First-principles data

With HSE06, we obtain for AlBiSe2 in C2/c an average DOS within approximately ±0.4 eV of the Fermi level of 0.113 states/eV per atom.
Calculations on MgInGa4O8 in F-43m with HSE06 yield an average DOS within approximately ±0.4 eV of the Fermi level of 0.082 states/eV per atom and a mixing energy relative to MgGa5O8 and MgIn5O8 in the F-43m structure of -3.303 meV per atom.
Calculations on Y2Ag5PtP2 in Fmm2 with PBEsol yield an average DOS within approximately ±0.4 eV of the Fermi level of 0.321 states/eV per atom, a Voigt–Reuss–Hill shear modulus of 36.56 GPa, an E_VRH of 98.24 GPa, a max. Γ phonon freq. (computed cell) of 349.0 cm⁻¹, a mixing energy relative to YPt3P and YAg3P in the P4mm structure of 16.39 meV per atom and a ν_VRH of 0.344.
With mBEEF, we obtain for PtPdSi in P4/nmm an average DOS within approximately ±0.4 eV of the Fermi level of 0.182 states/eV per atom.